Calculations on K2TiBr4I2 [C2/m] (at 6 GPa) with GGA-PBEsol (remark: doubtful) yield an electron effective mass m* of 0.85 m_e.